Computed values

Mg17Al12 (I-43m), dilute Cr solute
functional: r²SCAN
remark: it replaces Mg; with a chemical potential of -0.03 eV for the replaced atom
heat of solution from its element: 0.19 eV

CrB-type MnB, migration of the B vacancy, path: the easiest
functional: r2SCAN on a learned potential's paths
migration barrier: 0.97 eV

cubic BN (F-43m), vacancy-C pair (V_B–C_N)
functional: HSE06
remark: C_N–v_B(-3) may not be converged; C_N–v_B can rearrange into a lower defect
net spin moment (charge -3): 1 μB

triclinic BaY₂Si₂O₇F₂ (P-1), N at the O position (N_O), Wyckoff site 2i, x = 0.32, y = 0.07, z = 0.35
functional: r2SCAN with HSE06 band edges
transition level above valence band (+1/0): 1.35 eV
transition level below conduction band (+1/0): 5.58 eV
transition level above valence band (0/-1): 2.25 eV
transition level below conduction band (0/-1): 4.68 eV

tetragonal ZrTiN₂ (P4/mmm), (110) facet, outermost layer ZrTiN₂, subsurface ZrTiN₂
functional: r²SCAN
tensile surface stress averaged over directions: 3.3 N/m

monoclinic Ge₃As₂P (C2/m), (20-1) facet, outermost layer P, subsurface 2 As
functional: r2SCAN+rVV10
cleavage energy: 20.9 meV/Å²
tensile surface stress averaged over directions: 0.4 N/m

tetragonal Cd₂GeSiP₄ (I-4), Si-site vacancy (V_Si)
functional: r2SCAN with HSE06 band edges
transition level above valence band (-1/-2): 1.62 eV
transition level below conduction band (-1/-2): 0.46 eV
transition level above valence band (-2/-4): 1.95 eV
transition level below conduction band (-2/-4): 0.13 eV

spinel Y₂MgS₄, F at the S position (F_S), growth conditions most conducive to defect formation
functional: r2SCAN with HSE06 band edges
remark: further charges may be stable
formation energy with Fermi level at valence band top (charge +1): -1.63 eV
formation energy with Fermi level at valence band top (charge 0): 1.10 eV

WN (Cm), (001) surface, ending in N over W
functional: r²SCAN
work function: 3.91 eV
measured: WN (phase not stated): work function = 5 eV (capacitor top electrode material)

tetragonal TmOI (P4/nmm), excess electron self-trapped as a small polaron
functional: r2SCAN+rVV10
remark: no self-trapped carrier was found
trapping energy: 0.00 eV

4H-SiC, H-Ge pair (Hᵢ–Ge_Si)
functional: HSE06
remark: shallow levels aren't counted
highest stable charge: 1 e
lowest stable charge: -1 e

MgTi2O2(PO4)2 (P21/c), Ti vacancy, in the growth that favours it most
functional: r2SCAN with HSE06 band edges
formation energy with Fermi level at valence band top (charge +4): 3.18 eV
formation energy with Fermi level at valence band top (charge +3): 2.88 eV
formation energy with Fermi level at valence band top (charge +1): 4.88 eV
formation energy with Fermi level at valence band top (charge -1): 9.10 eV
formation energy with Fermi level at valence band top (charge -2): 11.62 eV
formation energy with Fermi level at valence band top (charge -3): 14.84 eV